When the band of the O-H stretch of weakly hydrogen-bonded OH bonded to Si (the higher in wavenumber of 2 such; 2 modes per cell) at the reacting site before the step O-H* + Mo(NMe2)4 → O-Mo(NMe2)3* + HNMe2 on α-cristobalite SiO2(101) with 4.9 single silanols per nm² (1.6 nm² cell) is calculated with r²SCAN+rVV10 (remark: such values missed their lab check in r2SCAN+rVV10), the intensity-weighted centroid of the harmonic frequencies is 3773 cm^-1 and the harmonic freq. (deuterated, H → D) is 2748 cm^-1.
When the band of the rock of CH3 bonded to Si (2 modes per cell) at the reacting site after the step SiH3CH3(g) → SiH3* + CH3* (at the two atoms of one dimer (bare Si and bare Ge)) on otherwise H-covered Si(001)-2×1 (2.4 nm² cell) is calculated with r²SCAN+rVV10 (remark: the product may have lower forms), the intensity-weighted centroid of the harmonic frequencies is 782 cm^-1 and the harmonic freq. (deuterated, H → D) is 610 cm^-1.
We ran rev-vdW-DF2 on the band of the skeletal bend at N bonded to two C and two Ru (mixed with the antisymmetric Ru-N stretch of N bonded to two C and two Ru; the 2nd highest in wavenumber of 3 such; one mode per cell) at the reacting site after the step Ti(NMe2)4 → Ti(NMe2)3* + NMe2* on p(2×2)-O on Ru(0001) at a quarter monolayer in hcp hollows (1.0 nm² cell) (remark: such values missed their lab check in r2SCAN+rVV10; the product may have lower forms) and found that its vibrational frequency in the harmonic approximation is 432 cm^-1.
We ran r²SCAN+rVV10 on a gain peak (mostly the antisymmetric C-H stretch of CH3 bonded to N; the higher in wavenumber of 2 such) in the infrared difference spectrum (after less before, reacting groups only, field normal to the surface, 20 cm-1 line width) of the step SiMe3(NMe2) → SiMe3* + NMe2* on pristine β-Si3N4(0001) (1.5 nm² cell) (remark: such values missed their lab check in r2SCAN+rVV10; the product may have lower forms) and found that its vibrational frequency in the harmonic approximation is 3088 cm^-1.
We ran DFT (PBEsol) on the band of the umbrella of CH3 bonded to Si (3 modes per cell) at the reacting site after the step SiMe3(NMe2) → SiMe3* + NMe2* on bare monoclinic ZrO2 (-111) slab (1.3 nm² cell) (remark: such values missed their lab check in r2SCAN+rVV10; the product may have lower forms) and found that its intensity-weighted centroid of the harmonic frequencies is 1203 cm^-1.
We ran PBEsol at r²SCAN's lattice on Si on Al's site next to interstitial O in α-Al2O3 (R-3c) (charge +1, C1 symmetry, local vibrational mode: the highest of 2, an asymmetric O-O-Si stretch) (remark: its lab check passed, but had no case like this) and found that its vibrational frequency in the harmonic approximation is 1104 cm^-1.
We ran rev-vdW-DF2 on the band of the O-H stretch of hydrogen-bonded OH bonded to two Hf (the higher in wavenumber of 2 such; one mode per cell) at the reacting site after the step O-H* + Si2Cl6 → O-Si(SiCl3)Cl2* + HCl (SiCl3 = trichlorosilyl) on hydroxylated (-111)-oriented monoclinic HfO2 surface with 2.3 × 10¹⁴ terminal and 2.3 × 10¹⁴ bridging OH per cm² (1.3 nm² cell) (remark: such values missed their lab check in r2SCAN+rVV10; the product may have lower forms) and found that its vibrational frequency in the harmonic approximation is 3294 cm^-1.
We ran rev-vdW-DF2 on the band of the antisymmetric C-H stretch of CH3 bonded to Si (the higher in wavenumber of 2 such; 2 modes per cell) at the reacting site after the step SiMe3(NMe2) → SiMe3* + NMe2* on Al(111) with no preadsorbed species (1.1 nm² cell) (remark: such values missed their lab check in r2SCAN+rVV10; the product may have lower forms) and found that its intensity-weighted centroid of the harmonic frequencies is 3032 cm^-1.